Computed values

CrGaS3 [Cmc21] | PBEsol+DMFT | largest paramagnetic-state d-shell local moment at long times: 3.120 μ_B | largest instantaneous d-shell moment m_inst: 3.325 μ_B
FeAl [Imma], at 2 GPa | PBEsol+DMFT | largest paramagnetic-state d-shell local moment at long times: 1.145 μ_B | largest instantaneous d-shell moment m_inst: 1.981 μ_B | quasiparticle mass enhancement factor m*/mb: 3.084
ScIrRhGa [I-4m2] | PBEsol+DMFT | largest paramagnetic-state d-shell local moment at long times: 0.030 μ_B | largest instantaneous d-shell moment m_inst: 1.186 μ_B | quasiparticle mass enhancement factor m*/mb: 1.044
TiRhNi2 [I4/mmm], at a pressure of 4.5 GPa | PBEsol+DMFT | largest paramagnetic-state d-shell local moment at long times: 0.177 μ_B | largest instantaneous d-shell moment m_inst: 1.592 μ_B | quasiparticle mass enhancement factor m*/mb: 1.546
Co5As [Cmmm] | PBEsol+DMFT | largest paramagnetic-state d-shell local moment at long times: 0.630 μ_B | largest instantaneous d-shell moment m_inst: 1.554 μ_B | quasiparticle mass enhancement factor m*/mb: 1.951
WCo2Al3 [P4/mmm] | PBEsol+DMFT | largest paramagnetic-state d-shell local moment at long times: 0.234 μ_B | largest instantaneous d-shell moment m_inst: 1.316 μ_B | quasiparticle mass enhancement factor m*/mb: 1.384
β-Nb2C | PBEsol+DMFT | largest paramagnetic-state d-shell local moment at long times: 0.063 μ_B | largest instantaneous d-shell moment m_inst: 1.691 μ_B | quasiparticle mass enhancement factor m*/mb: 1.087
NbRh4Al5 [P4/mmm] | PBEsol+DMFT | largest paramagnetic-state d-shell local moment at long times: 0.076 μ_B | largest instantaneous d-shell moment m_inst: 1.709 μ_B | quasiparticle mass enhancement factor m*/mb: 1.082
FeCo2Pb [Fm-3m] | PBEsol+DMFT | largest paramagnetic-state d-shell local moment at long times: 2.680 μ_B | largest instantaneous d-shell moment m_inst: 2.832 μ_B
MnCo2Ga3 [P4/mmm], biaxially strained by -2.4% in the (110) plane | PBEsol+DMFT | largest paramagnetic-state d-shell local moment at long times: 2.548 μ_B | largest instantaneous d-shell moment m_inst: 2.974 μ_B
HfV3P2 [I4mm] | PBEsol+DMFT | largest paramagnetic-state d-shell local moment at long times: 0.543 μ_B | largest instantaneous d-shell moment m_inst: 1.968 μ_B | quasiparticle mass enhancement factor m*/mb: 1.319
ZrV2TaN4 [P2/m] | PBEsol+DMFT | largest paramagnetic-state d-shell local moment at long times: 1.743 μ_B | largest instantaneous d-shell moment m_inst: 2.313 μ_B
AuNiO2 [P63/mmc] | PBEsol+DMFT | largest paramagnetic-state d-shell local moment at long times: 1.617 μ_B | largest instantaneous d-shell moment m_inst: 1.759 μ_B | quasiparticle mass enhancement factor m*/mb: 3.723
Ti2CoAl2 [I4mm] | PBEsol+DMFT | largest paramagnetic-state d-shell local moment at long times: 0.296 μ_B | largest instantaneous d-shell moment m_inst: 1.664 μ_B | quasiparticle mass enhancement factor m*/mb: 1.345
Ni2B [I4/mcm], biaxially strained by -2% in the (001) plane | PBEsol+DMFT | largest paramagnetic-state d-shell local moment at long times: 0.054 μ_B | largest instantaneous d-shell moment m_inst: 1.035 μ_B | quasiparticle mass enhancement factor m*/mb: 1.328
Ti3TaN [Pm-3m], same cell size and shape as Hf3TaN | PBEsol+DMFT | largest paramagnetic-state d-shell local moment at long times: 0.105 μ_B | largest instantaneous d-shell moment m_inst: 1.573 μ_B | quasiparticle mass enhancement factor m*/mb: 1.163